1. Hf2 S8 Sn1 Ti1, two-dimensional crystal: PBEsol (remark: doubtful: the differences between the cells may be largely numerical noise or rounding) electron effective mass 0.34 m_e
2. Na5LiS6 [Amm2], -1.5% biaxial strain in the (001) plane: r2SCAN electron effective mass 0.36 m_e
3. α-silicon nitride, +1% biaxial strain in the (0001) plane, other dimensions held: PBE+D3(BJ) electron effective mass 0.74 m_e [experimental value: Si3N4 (amorphous): electron mass 0.5 m_e (film, approximate value)]
4. As1 F1 H4 [#186]: PBE electron effective mass 0.60 m_e